Calculated properties

## MgS$_3$TlY in Cmcm, no. 63
r²SCAN+rVV10 results
theoretical band gap: 2.7 eV